First-principles data

When Cd₃PCl₃ (Pm) is calculated with r²SCAN, the mean distance from the P site to its 4 nearest neighbours is 2.462 Å.
When ordered Ga₀.₅Al₀.₃₇₅In₀.₁₂₅As₀.₇₅P₀.₂₅ (Cm) is calculated with HSE06, the mean distance from the P site to its 4 nearest neighbours is 2.414 Å.